| Compound | Symmetry | measured | Theory | Result |
|---|---|---|---|---|
| Mg2CdZnTe4 | Pm | - | GGA-PBE | density 4.546 g cm⁻³; average nearest-neighbour interatomic distance 2.756 Å; lattice parameter a 7.476 Å; unit-cell parameter b 4.552 Å; c-axis lattice parameter 7.908 Å; β (conventional cell) 90.06 degrees |
| ZnSiAs2 | No. 160 | ZnSiAs2 (I-42d): density 4.72 g/cm³ (X-ray) | GGA-PBE | density 4.480 g cm⁻³; average nearest-neighbour interatomic distance 2.384 Å; lattice parameter a 4.004 Å; c-axis lattice parameter 19.49 Å; avg. NN distance at the As site (4 neighbors) 2.451 Å |
| Sn2SSe | R-3m | - | GGA-PBE | density 5.479 g cm⁻³; average nearest-neighbour interatomic distance 2.958 Å; lattice parameter a 4.212 Å; c-axis lattice parameter 20.62 Å; avg. NN distance at the Sn site (6 neighbors) 2.978 Å |
| Ga2Al2N3Sb | No. 156 | - | GGA-PBE | density 4.895 g cm⁻³; average nearest-neighbour interatomic distance 2.042 Å; lattice parameter a 3.154 Å; c-axis lattice parameter 14.07 Å; avg. NN distance at the Sb site (4 neighbors) 3.061 Å |
| ReC2 | No. 194 | - | r²SCAN | density 11.94 g cm⁻³; lattice parameter a 3.174 Å; c-axis lattice parameter 6.703 Å; avg. NN distance at the C site (3 neighbors) 2.117 Å |
| Sr2ZrGeO6 | No. 225 | - | GGA-PBEsol | density 5.845 g cm⁻³; average nearest-neighbour interatomic distance 2.092 Å; lattice parameter a 7.907 Å; avg. NN distance at the Ge site (6 neighbors) 1.895 Å |
| Pb2ZrNbO6 | No. 99 | - | r²SCAN | density 8.109 g cm⁻³; average nearest-neighbour interatomic distance 2.089 Å; lattice parameter a 5.803 Å; c-axis lattice parameter 4.223 Å; smallest separation between any lead atom and another atom 2.546 Å |
| LaMnCrIr2As12 | P-1 | - | GGA-PBE | density 8.041 g cm⁻³; average nearest-neighbour interatomic distance 2.470 Å; lattice parameter a 7.411 Å; unit-cell parameter b 7.430 Å; c-axis lattice parameter 7.440 Å; avg. NN distance at the Cr site (6 neighbors) 2.459 Å |
| ZrSi3Ge4 | No. 156 | - | GGA-PBEsol | density 4.145 g cm⁻³; average nearest-neighbour interatomic distance 2.439 Å; lattice parameter a 3.972 Å; c-axis lattice parameter 13.66 Å; avg. NN distance at the Zr site (4 neighbors) 2.620 Å |
| Ru4AlGaO8 | No. 216 | - | GGA-PBEsol | density 7.067 g cm⁻³; average nearest-neighbour interatomic distance 1.903 Å; lattice parameter a 8.393 Å; avg. NN distance at the Ru site (6 neighbors) 2.088 Å |
| HfPtSe4 | No. 10 | - | PBE+D3(BJ) | density 8.509 g cm⁻³; average nearest-neighbour interatomic distance 2.575 Å; lattice parameter a 5.887 Å; unit-cell parameter b 3.741 Å; c-axis lattice parameter 6.115 Å; β (conventional cell) 92.15 degrees |
| YAl3N4 | No. 166 | - | GGA-PBEsol | density 4.802 g cm⁻³; average nearest-neighbour interatomic distance 2.108 Å; lattice parameter a 3.024 Å; c-axis lattice parameter 29.58 Å; avg. NN distance at the Al site (6 neighbors) 2.087 Å |